With transition-state theory on HSE06-D3(BJ)//r2SCAN+rVV10, we obtain for TiI4 adsorbed on a full inhibitor layer of (dimethylamino)trimethylsilane (bound by SiMe3(NMe2) + H* → SiC3H9* + C2H7N; 0.7 per nm²) on methylated amorphous SiO2 (a model of SiOCH), with 2.8 Si-CH3 and 1.4 OH per nm² (1.45 nm² cell) (remark: not checked against measurements; one patch of a glass that a learned potential made; the slab may have a lower form; with estimated vibrations) a log10 of the rate constant of molecular desorption in s⁻¹ (250 °C) of 9.5, a log10 of the rate constant of molecular desorption in s⁻¹ (400 °C) of 11.3 and a log10 of the rate constant of molecular desorption in s⁻¹ (550 °C) of 12.4.
Calculations on (1-ethyl-1,4-cyclohexadiene)(ethylbenzene)ruthenium adsorbed on a full inhibitor layer of pyridine (bound by pyridine → C5H4N* + ½ H2; 4.7 per nm²) on bare Cu(111) (1.48 nm² cell) with transition-state theory on optB88-vdW//r2SCAN+rVV10 (remark: not checked against measurements; with estimated vibrations) yield a log10 of the rate constant of molecular desorption in s⁻¹ (150 °C) of 9.6, a log10 of the rate constant of molecular desorption in s⁻¹ (250 °C) of 11.4 and a log10 of the rate constant of molecular desorption in s⁻¹ (350 °C) of 12.7.